DFT results

formula & symmetry & case & theory & max. long-lived local moment m$_z$ (DMFT, PM phase) [μ_B] & largest instantaneous local magnetic moment along one axis from DMFT [μ_B] \\
\hline
VScO$_3$ & Ibca, #73 & double counting: fixed, bands: r2scan, kelvin: 600 & r2SCAN+DMFT at 600 K with a fixed double counting, paramagnetic & 1.96 & 2.16 \\
CuSr$_2$F$_6$ & Cmce, #64 & double counting: following, bands: r2scan, kelvin: 600 & r2SCAN+DMFT at 600 K, paramagnetic & 0.94 & 0.97 \\